| Formula | Symmetry | Case | Method | Remark | Result |
|---|---|---|---|---|---|
| CoCp(CO)2 adsorbed on bare TiN(111), ending in Ti | - | 1.08 intact molecules per nm² | r2SCAN+rVV10 | partly dissociated, with a bond stretched by over 18%; may include a change of the slab's magnetic state; the slab's magnetism is unchecked; the slab's magnetism is probably much exaggerated | sum of the net atomic Bader charges over the adsorbate -5.20 e; ΔΦ<sub>ads</sub> -0.79 eV; adsorbate magnetic moment, Hirshfeld spin analysis, magnitude 1.59 μ_B |
| Si-O bond breaking by H<sub>2</sub>F<sub>3</sub>⁻(aq) in SiO<sub>2</sub> modeled as a Si(OH)F<sub>2</sub>-OSi(OH)<sub>3</sub> cluster | - | with 3 extra explicit water molecules and 1 M etchant, via an associative route other than the lowest route identified | LC-ωPBE-D3(BJ)/SMD//B3LYP-D4 | this method missed its lab check | Gibbs free energy barrier at 25 °C (largest rise from the reactants or any preceding minimum) 31.7 kJ/mol |
| lone Nb adatom on stepped Cu(111) at the B step (triangular microfacet) | - | - | transition-state theory on RPBE with r2SCAN+rVV10's prefactor | the same calculation in r2SCAN+rVV10 missed its lab check on barriers; the adatom is metastable, as it's lower once it enters or rearranges the surface; functionals disagree on its spin | hopping rate per path along the step edge, at its foot, at 25 °C 1e+09 s⁻¹; hopping rate per path along the step edge, at its foot, at 100 °C 4.7e+09 s⁻¹; hopping rate per path along the step edge, at its foot, at 250 °C 2.7e+10 s⁻¹; hopping rate per path along the step edge, at its foot, at 400 °C 6.9e+10 s⁻¹ |
| clean (111) surface of platinum | - | O atom (in C5MoO5; bonded to C; O-C 1.13 Å) of reacted Mo(CO)6 (split into C5MoO5 (on Pt) and CO (on Pt)), adsorbate coverage of 0.94 per nm² | r2SCAN+rVV10 | other products may be lower | Δz above the uppermost heavy atom of the adsorbate-free surface 5.3 Å |
| tetragonal Ti<sub>2</sub>N | #136 | migration of the chlorine interstitial, in its equilibrium configuration Cl kicks out a host N atom and occupies its site | r²SCAN | not checked against measurements; the lowest interstitial has a host atom off its site, which may take a high barrier to reach; in the undisturbed crystal it would dissolve less, bind to vacancies more strongly and perhaps move faster; reaching this path from the most stable site may cost more | diffusion barrier along [001] without ZPE correction 0.27 eV; ZPE-corrected diffusion barrier along [001] 0.25 eV |
| anatase TiO2 with 1 In for Ti and 1 Sb for Ti in 16 formula units | - | lowest arrangement found, stress-free, space group P1, the ideal anatase cell's axes a ≤ b | PBEsol | not checked against measurements | a-axis length 3.788 Å; length of lattice vector b 3.802 Å; unit-cell edge length c 9.719 Å; volume per f.u. 34.99 Å^3; maximum deviation from 90° of the angles between lattice vectors 0.1 ° |
| amorphous 2:3:1 indium-gallium-zinc oxide | - | O atom (bonded to 1 In and 2 Ga; 3.26 Å from the defect) at an O vacancy (charge +2; the missing O was bonded to 1 In, 2 Ga and 1 Zn; nearest metals Zn at 2.2 Å, Ga at 2.3 Å, Ga at 2.3 Å, In at 2.5 Å and Ga at 3.3 Å) | r²SCAN | such values missed their lab check; a learned potential made the glass; includes a lasting rearrangement of the glass | C_Q (e²qQ/h) of ¹⁷O 5.16 MHz; asymmetry parameter η of the electric field gradient tensor 0.68 |
| the gas-phase ligand exchange RhF6 + BCl3 → RhClF5 + BCl2F | - | - | PW6B95-D3(BJ)//ωB97X-D3(BJ) | not checked against measurements | activation enthalpy ΔH‡ at 298 K (quartet pathway, relative to isolated reactants) -69.0 kJ/mol |
| hexagonal La<sub>2</sub>O<sub>3</sub> | #164 | beryllium-for-lanthanum substitution | r2SCAN with HSE06 band edges | r2SCAN misplaces the host's 4f levels; the host's gap may be too narrow; the carriers probably lie mostly on the host's atoms; this method missed its lab check | (2+/+) thermodynamic transition level above the valence band edge 0.86 eV; (2+/+) thermodynamic transition level below the conduction band edge 4.43 eV; (+/-) thermodynamic transition level above the valence band edge 1.30 eV; (+/-) thermodynamic transition level below the conduction band edge 3.98 eV |
| bare Pd(111) | - | ordered monolayer of the carboxylic acid C11H5F17O2 (R-COOH → RCOO* + ½ H2, R = 1H,1H,2H,2H-perfluorodecyl), 3.81 molecules per nm², 1 per cell | BEEF-vdW on rev-vdW-DF2 geometries | not checked against measurements; r2SCAN+rVV10's magnetism here may be an artefact | average reaction energy per adsorbate (uncoated surface and gas as reference, negative = favourable) -0.63 eV; work function Φ of the uncoated substrate 5.46 eV |
| gas-phase dissociative electron attachment e⁻ + MgCp(NEt2) → Mg(NEt2)⁻ + Cp | - | - | r2SCAN-D4//ωB97X-D3(BJ) | not checked against measurements | thermochemical reaction threshold ΔE(0 K) 2.54 eV |
| GaN(10-10), with one NH2 on each top Ga and one H on each top N | - | band of the bend of NH bonded to three Ga (2 modes per cell) at the reacting site after the step N-H* + HfCl4 → N-HfCl3* + HCl, 1.0 nm² cell | PBEsol | not checked against measurements; the product may have lower forms | out-of-plane IR intensity per cell 8.5 km/mol |
| α-Al2O3 | R-3c | interstitial Ru, charge +3, spin 1/2, about C1 symmetry, nucleus: Al with 6 O at 1.85 to 1.92 Å and 1 Ru at 2.26 Å, part of the defect, 2.26 Å from the atom with the most spin | PBEsol on HSE06 geometries | - | ²⁷Al quadrupolar coupling constant -5.36 MHz; N↑ − N↓ in the atom's Voronoi cell -0.001 electrons |
| gas-phase dissociative electron attachment e⁻ + W(O)Et4 → WEt4 + O⁻ | - | - | ωB97M-V//ωB97X-D3(BJ) | not checked against measurements | thermochemical reaction threshold ΔE(0 K) 4.86 eV |
| α-quartz SiO<sub>2</sub> | #154 | hafnium-for-silicon substitution paired with a hafnium-for-silicon substitution, most stable configuration of each charge state | r²SCAN | the pair may not be bound; not checked against measurements | (0/-) thermodynamic transition level above the valence band edge 6.18 eV; d(E<sub>T</sub> − E<sub>V</sub>)/dp, 0/-1 level 41 meV/GPa; pressure coefficient of E<sub>C</sub> − ε(0/-1) 52 meV/GPa |
| diamond cubic Si | #227 | substitutional tin paired with a nickel interstitial, charge +1, spin 1/2, about Cs symmetry, nucleus: Si with 3 Si at 2.34 to 2.36 Å, 1 Ni at 2.38 Å and 1 Sn at 2.66 Å, 2.38 Å from the atom with the most spin, mean of 2 alike | PBEsol on HSE06 geometries | sensitive to the k-mesh; the isotropic part lacks core polarization | isotropic HFCC of ²⁹Si -1.88 MHz; anisotropic ²⁹Si hyperfine constant b (A∥ = a + 2b) -3.19 MHz |